First-principles data

near-interface N vacancy in Si4O5N2/Si(001), d = 0.6 Å into Si from interface 1, 3 bonded Si neighbours; HSE06 hybrid DFT (remark: one site in one model); net spin moment (charge state +1) 0.00 μB; shortest distance across the vacancy, Si-Si (charge state +1) 2.37 Å
a Ge dangling bond (backed by three Ge) near the interface of Al2O3 on Ge(001), 0.5 Å into the Ge from interface 2, the lower (001) face of Ge against Al2O3; HSE06 hybrid DFT (remark: one site in one model); net spin moment (charge state +1) 0.00 μB; length of the Ge atom's shortest bond, to Ge (charge state +1) 2.419 Å; intrinsic atomic orbital (IAO) charge of the Ge atom (charge state +1) 0.32 e
O-deficient site (V_O) with added H close to the a-SiO2/a-InGaZnO4 interface, 0.3 Å from interface 1 on the amorphous SiO2 side; HSE06 hybrid DFT (remark: one site in one model); net spin moment (charge state +1) 0.00 μB; length of the H atom's shortest bond, to Si (charge state +1) 1.527 Å; intrinsic atomic orbital (IAO) charge of the H atom (charge state +1) -0.31 e
Si dangling bond (backed by three Si) with added OH near the interface of Al2O3 on Si(001), d = 0.9 Å into Si, interface 1: upper Si(001)/Al2O3; HSE06 hybrid DFT (remark: one site in one model; the passivant also bonds to other atoms); net spin moment (charge state 0) 0.00 μB
an O dangling bond (backed by one Si) with Cl in place of the O near the interface of SiO2 on Si(001), 4.0 Å into the amorphous SiO2 from interface 1; HSE06 hybrid DFT (remark: one site in one model); net spin moment (charge state 0) 0.00 μB; length of the Cl atom's shortest bond, to Si (charge state 0) 2.017 Å; intrinsic atomic orbital (IAO) charge of the Cl atom (charge state 0) -0.29 e
an O vacancy with 2 N in place of 2 O beside it near the interface of amorphous Al2O3 on amorphous InGaZnO4, 1.5 Å into the amorphous InGaZnO4 from interface 1; HSE06 hybrid DFT (remark: one site in one model); net spin moment (charge state 0) 0.00 μB
In vacancy with one extra H atom near the interface between (001)-oriented bixbyite In2O3 and an amorphous Al2O3 overlayer, site in bixbyite In2O3, depth 3.7 Å, origin at interface 1; HSE06 hybrid DFT (remark: one site in one model); net spin moment (charge state +1) 1 μB; length of the H atom's shortest bond, to O (charge state +1) 0.967 Å; intrinsic atomic orbital (IAO) charge of the H atom (charge state +1) 0.40 e; largest Hirshfeld spin of one atom, on O (charge state +1) 0.49 μB
single neon atom on a suspended single-layer 1H-WS2 membrane with one sulfur atom missing from its upper side, activated complex for permeation; RPBE-D3(0) on r2SCAN+rVV10 geometries; net spin moment 0.00 μB
interstitial H near the a-HfO2/a-InGaZnO4 interface, site in a-InGaZnO4 at 1.9 Å from interface no. 1, coordinated by 1 O in the +1 state and by 1 O in the -1 state; HSE06 hybrid DFT (remark: one site in one model; the H stays a proton, with its electrons on the stack's own atoms; a charge may be bound only by the small cell); net spin moment (charge state 0) 1 μB; length of the H atom's shortest bond, to O (charge state 0) 1.008 Å; intrinsic atomic orbital (IAO) charge of the H atom (charge state 0) 0.36 e; largest Hirshfeld spin of one atom, on In (charge state 0) 0.25 μB
Zn_Sn point defect in unsupported puckered 2D SnS; HSE06 hybrid DFT (remark: such sites, shapes and spins missed their lab check); net spin moment (charge +2) 0.0 μB; distance from the Zn atom to its nearest neighbour, S (charge +2) 2.34 Å; Bader charge of the Zn atom (charge +2) 0.97 e; net spin moment (charge +1) 1 μB; distance from the Zn atom to its nearest neighbour, S (charge +1) 2.28 Å; Bader charge of the Zn atom (charge +1) 0.94 e
an N vacancy near the interface of Si3N4 on the polar faces of GaN, 6.0 Å into the GaN from interface 2, the N face, (000-1), of GaN against Si3N4, at a site bonded to 4 Ga; HSE06 hybrid DFT (remark: one site in one model); net spin moment (charge state +1) 0.00 μB; shortest distance across the vacancy, Ga-Ga (charge state +1) 3.19 Å
O vacancy in the near-interface region of crystalline monoclinic HfO2(001) on amorphous SiO2, interface 1, 3.4 Å deep in monoclinic HfO2, 3 bonds to Hf; HSE06 hybrid DFT (remark: one site in one model); net spin moment (charge state 0) 0.00 μB; shortest distance across the vacancy, Hf-Hf (charge state 0) 3.30 Å
C_S point defect in suspended monolayer 2H-WS2; HSE06 hybrid DFT (remark: such sites, shapes and spins missed their lab check); net spin moment (charge 0) 0.0 μB; distance from the C atom to its nearest neighbour, W (charge 0) 2.02 Å; Bader charge of the C atom (charge 0) -1.02 e; net spin moment (charge -1) 1 μB; distance from the C atom to its nearest neighbour, W (charge -1) 2.05 Å; Bader charge of the C atom (charge -1) -1.07 e
vacancy of S beside a vacancy of S across the layer in free-standing monolayer 2H-MoS2; HSE06 hybrid DFT (remark: such sites, shapes and spins missed their lab check); net spin moment (charge +1) 1 μB; net spin moment (charge 0) 0.0 μB; net spin moment (charge -1) 1 μB
hafnium atom replacing sulfur in a free-standing 1T-HfS2 monolayer; HSE06 hybrid DFT (remark: the spin is unsure; such sites, shapes and spins missed their lab check); net spin moment (charge 0) 0.0 μB
O vacancy in the vicinity of the a-In3GaZn2O8/a-Al2O3 interface, interface 1, depth 3.9 Å into a-In3GaZn2O8, CN(Ga) = 1, CN(In) = 2, CN(Zn) = 1; HSE06 hybrid DFT (remark: one site in one model); net spin moment (charge state 0) 0.00 μB; shortest distance across the vacancy, In-In (charge state 0) 2.80 Å
O vacancy with 2 Al occupying the place of 2 neighboring Hf in the interfacial region of amorphous HfO2 on amorphous In2O3, 1.0 Å from interface 1 on the amorphous HfO2 side; HSE06 hybrid DFT (remark: one site in one model); net spin moment (charge state 0) 0.00 μB
an O vacancy near the interface of amorphous Al2O3 on amorphous InGaZn4O7, 2.6 Å into the amorphous InGaZn4O7 from interface 2, at a site bonded to 3 In; HSE06 hybrid DFT (remark: one site in one model); net spin moment (charge state +1) 1 μB; shortest distance across the vacancy, In-In (charge state +1) 3.19 Å; largest Hirshfeld spin of one atom, on In (charge state +1) 0.17 μB
an O vacancy near the interface of amorphous HfO2 on amorphous InGa3Zn2O8, 2.6 Å into the amorphous InGa3Zn2O8 from interface 2, at a site bonded to 1 Ga + 1 In + 1 Zn; HSE06 hybrid DFT (remark: one site in one model); net spin moment (charge state +2) 0.00 μB; shortest distance across the vacancy, Zn-In (charge state +2) 3.68 Å
vacant Si site near the SiO2/4H-SiC interface, SiO2 on both polar faces, site bound to 4 C in 4H-SiC, 3.8 Å from interface 2, where its (000-1) carbon face meets SiO2; HSE06 hybrid DFT (remark: one site in one model; the defect moves or rebonds away from this site); net spin moment (charge state +2) 0.00 μB; shortest distance across the vacancy, C-C (charge state +2) 1.52 Å
an O vacancy with added 2 H near the interface of amorphous Al2O3 on amorphous InGa3Zn2O8, 0.8 Å into the amorphous InGa3Zn2O8 from interface 2; HSE06 hybrid DFT (remark: one site in one model); net spin moment (charge state +2) 0.00 μB
H interstitial near the Al2O3/4H-SiC(0001) interface, 2.0 Å into the amorphous Al2O3 from interface 1, the Si face, (0001), of 4H-SiC against Al2O3, bonded to 1 O at charge +1, bonded to 2 Al at charge -1; HSE06 hybrid DFT (remark: one site in one model); net spin moment (charge state -1) 0.00 μB; length of the H atom's shortest bond, to Al (charge state -1) 1.642 Å; intrinsic atomic orbital (IAO) charge of the H atom (charge state -1) -0.27 e
O-deficient site (V_O) with added F close to the a-HfO2/a-In3GaZn2O8 interface, 5.1 Å from interface 1 on the amorphous HfO2 side; HSE06 hybrid DFT (remark: one site in one model); net spin moment (charge state +1) 0.00 μB; length of the F atom's shortest bond, to Hf (charge state +1) 2.028 Å; intrinsic atomic orbital (IAO) charge of the F atom (charge state +1) -0.46 e
single O2 molecule on freestanding monolayer h-BN with a pore formed by removing one N atom and its three neighbors and replacing the 6 edge atoms with O, activated complex for permeation; RPBE-D3(0) on r2SCAN+rVV10 geometries; net spin moment 2 μB